cubic BN, nearest-neighbor Si_B–Be_B pair, charge 0, Cs symmetry, atom: the defect's Si, with 4 N as neighbours
functional: r²SCAN
single-atom (Einstein) wavenumber (stiffest axis, with all other atoms held): 722 cm-1
single-atom (Einstein) wavenumber (middle axis, with all other atoms held): 682 cm-1
single-atom (Einstein) wavenumber (softest axis, with all other atoms held): 664 cm-1

the reaction Ru(acac)2(CO)2* → Ru(CH3C(O)CHC(CH2)O)(acac)(CO)2* + H* on Ru(0001) precovered with 5.0 O per nm², 1.59 nm² cell, acac: acetylacetonate
functional: optB88-vdW//rev-vdW-DF2
remark: the same calculation in rev-vdW-DF2 missed its lab check on clean surfaces' barriers; any barrier to entering the layer is left out
energy of the transition state relative to the gas-phase reactant: -2.35 eV

Se on Si's site near the interface of pseudomorphic Si0.75Ge0.25 on Si(001), 2.0 Å into the Si from interface 1, at a site bonded to 4 Si
functional: r²SCAN
remark: one site in one model; the same calculation in HSE06 missed its lab check
effective correlation energy U (charge +1): 0.35 eV

wz-GaN:Sr,Hf with 4.17% Sr and 4.17% Hf as percentages of all cation sites, zero stress, single Ga44Sr2Hf2N48 SQS, homogeneous polarization switching via the nonpolar h-BN-like phase
functional: r2SCAN+rVV10
remark: not checked against measurements
switching barrier: 430.0 meV per formula unit
energy of the reversed state relative to the start, with the dopants left in place: 6.7 meV per formula unit
spontaneous polarization (half the charge switched along c): 128.9 μC/cm²

monoclinic HfO2 (P21/c), Nb on Hf's site next to Si on Hf's site, charge 0, spin 1/2, about C1 symmetry, nucleus: Hf with 7 O at 2.06 to 2.24 Å, 3.42 Å from the atom with the most spin
functional: HSE
net spin on the atom (in its Voronoi cell): 0.005 electrons
net s spin on the atom (in its PAW sphere): 0.001 electrons
net d spin on the atom (in its PAW sphere): 0.004 electrons

single-layer CuGaP2S6 with the CuInP2S6 structure, antipolar form with alternate rows of cells pointing opposite ways, on the polar phase's lattice
functional: GGA-PBEsol
remark: not checked against measurements
energy relative to the polar form: -46.7 meV per 10-atom cell

Co (P6_3/mmc, No. 194), uniaxial tension along [0001] superimposed on a constant hydrostatic tensile stress of 2 GPa, other stress components relaxed, stress and strain relative to the hydrostatic state
functional: GGA-PBEsol
remark: past the first instability in PBEsol
transverse strain (perpendicular to the load and to [2-1-10], at 27.5% tensile strain): -3.2 %
transverse strain (perpendicular to the load and to [2-1-10], at 30% tensile strain): -3.4 %
transverse strain (perpendicular to the load and to [2-1-10], at 32.5% tensile strain): -3.5 %

W (Im-3m, No. 229), pair of carbon and oxygen interstitials, periodic simulation cell of 108 sites
functional: PBEsol on rescaled r2SCAN geometries
remark: not checked against measurements; the interaction reaches far, so further shells and periodic images may matter; only an order of magnitude, with no vibrational entropy
log10 of the equilibrium pairing constant (the pairs' concentration over the product of the lone atoms', all per host atom, in dilute solution at 100 °C): 6.8
log10 of the equilibrium pairing constant (the pairs' concentration over the product of the lone atoms', all per host atom, in dilute solution at 400 °C): 3.9

the aqueous cleavage of the Al-N bond of Al(NH2)2(NH3)-NHAl(NH2)2(NH3) (a cluster model of AlN) by H2O2 (keeping its O-O bond), 3 further explicit waters, etchant at 1 mol/L, a path on which the metal first binds the new group
functional: PBE0-D3(BJ)/SMD//B3LYP-D4
remark: this method missed its lab check; the change with temperature is unreliable; the metal has fewer neighbors than in many solids, so may react far more easily than its film; the metal may hold too few waters; ωB97M-V's barriers on metals are below measured ones; forms with a further bridge, which can be much lower, were left out
log10 of the Eyring rate per bond in s⁻¹ (80 °C, 1 mol/L of etchant): 5.5

one Ag atom inserted into a silicon-rich a-SiN:H network containing 13% hydrogen, defect charge -1, EF at mid-gap, mean over cells (lowest-energy site in each)
functional: PBEsol on r2SCAN geometries
remark: not checked against measurements; the glass is a bond-switching model
solution energy (against bulk Ag): 1.57 eV
solution energy (against a free Ag atom): -1.52 eV

amorphous gallium zinc oxide with an atomic Ga:Zn ratio of 1:1, O atom (bonded to 1 Ga and 2 Zn at 1.83 to 1.90 Å), melt-quench model no. 3, without defects
functional: r2SCAN with semicore states
remark: such values missed their lab check; a learned potential made the glass; the sign means little, as η is near 1
quadrupole coupling C_Q of ¹⁷O: -4.15 MHz

amorphous In-Ga-Zn oxide (In:Ga:Zn = 4:1:1), In atom (neighbours O at 2.12, 2.15, 2.18, 2.21 and 2.22 Å; H at 1.80 Å; nearest metal In at 3.00 Å; 1.8 Å from the defect) at an O vacancy with one H 4.0 Å away (charge -1; as H on metal; the missing O was bonded to 4 In; the metals nearest to the vacant site are In at 1.7 Å, In at 1.9 Å, In at 2.0 Å, Zn at 3.7 Å and Ga at 3.8 Å)
functional: r²SCAN
remark: such values missed their lab check, which had only other elements; a learned potential made the glass; metals trap two of the electrons, and in HSE06 such forms are almost never as stable as charge +1
quadrupole coupling C_Q of ¹¹⁵In: -161 MHz
field-gradient asymmetry η: 0.23

reaction CH4* → CH3* + H* on Si-terminated C54-TiSi2(111) precovered with 10.3 CH3 per nm², supercell area of 1.36 nm²
functional: RPBE//rev-vdW-DF2
remark: the surface itself rearranges; the layer rearranges into a lower form than its reference; the layer has a lower arrangement that the search missed; the barrier may be too high, as the path starts above the reactants' lowest state; counts from the reactant's rearranged layer; the top may be too high, as its layer is in a higher form than the reactant's; may include a further rebuilding of the surface
activation barrier from the adsorbed reactant: 3.91 eV

reaction cyclo[CH(Si)CHCHCHCH]* → (Cp)* + Si* on Co/Si-terminated CoSi2(110)
functional: rev-vdW-DF2
remark: this method missed its lab check
activation barrier from the adsorbed reactant: 0.66 eV

In6 cluster on Rh(111), prior to any reaction with the substrate
functional: GGA-PBEsol
remark: the same calculation in r2SCAN+rVV10 missed its lab check; a larger cell may hold a lower, longer shape
energy of the heaped or upright form less the flat-lying form: 1.16 eV

α-cristobalite SiO2(101) with 4.9 single silanols per nm², band of the twist of CH2 bonded to two C (mixed with the bend of CH bonded to two C and Ir; wag of CH2 bonded to two C; 5 modes per cell) at the reacting site after the step O-H* + Ir(EtCp)(cod) → O-Ir(cod)* + EtCpH (cod = 1,5-cyclooctadiene), 1.6 nm² cell
functional: r2SCAN+rVV10
remark: the product may have lower forms
share of the named motion in the band: 44 %

amorphous indium zinc oxide with an atomic In:Zn ratio of 1:1, O atom (bonded to 2 In and 2 Zn at 1.94 to 2.27 Å), melt-quench model no. 5, without defects
functional: LAK on r2SCAN geometries
remark: such values missed their lab check; a learned potential made the glass; the sign means little, as η is near 1
quadrupole coupling C_Q of ¹⁷O: -0.84 MHz

a 2-atom Bi cluster on bare ZrN(100), lowest form found, unreacted with the surface
functional: r2SCAN+rVV10
remark: this method missed its lab check
binding energy per atom against isolated adatoms (positive if bound): -0.16 eV
energy to detach one atom as an isolated adatom: -0.31 eV
binding energy per atom against free atoms (positive if bound): 2.84 eV

fluorine-terminated silicon (100) in the 2×1 reconstruction (one F at each end of every dimer), one impact of a neutral 25 eV Kr atom, normal incidence, b = 1.31 Å and 0.63 Å to Si atoms at 2.5 Å and 3.9 Å below the top respectively, Ts = 0 K, depth counted from the highest atom of the host, positive below
functional: r2SCAN molecular dynamics
remark: one trajectory, not a mean
gain in potential energy (at 54.2 fs): 2.62 eV
gain in potential energy (at 63.8 fs): 5.65 eV
gain in potential energy (at 76.8 fs): 10.27 eV
gain in potential energy (at 105.2 fs): 14.54 eV
gain in potential energy (at 258.2 fs): 17.23 eV
gain in potential energy (at 468.2 fs): 13.38 eV

ZrC (Fm-3m, No. 225), migration of the cadmium interstitial
functional: RPBE on r2SCAN geometries
remark: not checked against measurements
migration barrier (in all three dimensions): 3.05 eV
solution energy at the highest saddle (against bulk Cd): 10.79 eV
energy of the true interstitial above the lowest form, where it takes a host atom's site: 1.97 eV
migration barrier as a true interstitial, never resting on a host atom's site: 1.08 eV

pristine 4H-SiC(11-20) slab after HF adsorption at 3.7 per nm², removal of one surface atom as SiF(g), 1.07 nm² supercell
functional: rev-vdW-DF2//r2SCAN+rVV10
remark: not checked against measurements; an upper bound
removal energy (at the easiest site found, with any ligands taken from the surface): 8.95 eV

gaseous Sn(OtBu)2, name: bis(tert-butoxo)tin
functional: binary-encounter-Bethe (BEB) theory on G0W0 levels//ωB97X-D3(BJ)
remark: not checked against measurements
electron energy at the peak of the ionization cross section: 74 eV

clean GaAs(110), reaction PH3(g) → PH2* + H* (dissociative adsorption; PH2 goes to the Ga atom and H to the Sb atom) at two bonded surface atoms (bare Ga and bare Sb), 1.35 nm² cell
functional: r2SCAN+rVV10
length of the new P-Ga bond in the product: 2.32 Å
length of the new H-Sb bond in the product: 1.75 Å

vacuum-separated HfO2 (001) slab containing 6 cation layers and constructed from the monoclinic structure (space group P21/c), p(2×1), clean surfaces, 1 substitutional Ta at Hf sites with 1 N at O sites per 53 Å² cell, dopants in the middle of the film
functional: one-shot HSE06 on r2SCAN+rVV10 orbitals and geometries
remark: not checked against measurements
solution energy (taking up monoclinic TaON and giving off monoclinic HfO2): 0.570 eV per Ta